Calculations on BaGa2H2 [P-3m1, #164] (face: (0 0 1)) with r2SCAN, with faces that a learned potential relaxed and DFT didn't yield a 5 nm particle formation energy from slabs optimized with a machine learning potential rather than DFT of -0.429 eV per atom.
Calculations on BaEuO2 [R-3m, #166] with r2SCAN, with faces that a learned potential relaxed and DFT didn't yield a 5 nm particle formation energy from slabs optimized with a machine learning potential rather than DFT of -2.780 eV per atom.
Calculations on NaSi(CN2)N [Pca21] with r2SCAN, with faces that a learned potential relaxed and DFT didn't yield a 5 nm particle formation energy from slabs optimized with a machine learning potential rather than DFT of -0.635 eV per atom.
With PBE, with faces that a learned potential relaxed and DFT didn't, we obtain for EuCo2P2 [I4/mmm, #139] (face: (0 0 1)) a 5 nm particle formation energy from slabs optimized with a machine learning potential rather than DFT of -0.771 eV per atom.
With r2SCAN, with faces that a learned potential relaxed and DFT didn't, we obtain for orthorhombic Ba2SiO4 a 5 nm particle formation energy from slabs optimized with a machine learning potential rather than DFT of -3.148 eV per atom.
With r2SCAN, with faces that a learned potential relaxed and DFT didn't, we obtain for CrVO4-type InPO4 a 5 nm particle formation energy from slabs optimized with a machine learning potential rather than DFT of -2.163 eV per atom.
With r2SCAN, with faces that a learned potential relaxed and DFT didn't, we obtain for LiMg2F5 [Pmn21, #31] a 5 nm particle formation energy from slabs optimized with a machine learning potential rather than DFT of -3.587 eV per atom.
Calculations on NdTmS3 [Cmcm] with r2SCAN, with faces that a learned potential relaxed and DFT didn't yield a 5 nm particle formation energy from slabs optimized with a machine learning potential rather than DFT of -2.258 eV per atom.